the gas-phase dissociative electron attachment e⁻ + GeMe2(tBu) → GeMe2⁻ + tBu was studied in r²SCAN-D4//ωB97X-D3(BJ) (remark: not checked against measurements), where its minimum energy thermochemically required for the reaction at 0 K equals 0.94 eV.
Within CCSD(T)//ωB97X-D3(BJ), the gas-phase ion-pair formation e⁻ + c-C3H6 → C3H5⁺ (SMILES [CH]1CC1) (rearranged) + H⁻ + e⁻ (parent molecule: cyclopropane) (remark: not checked against measurements) is found to have a minimum energy thermochemically required for the reaction at 0 K of 10.70 eV.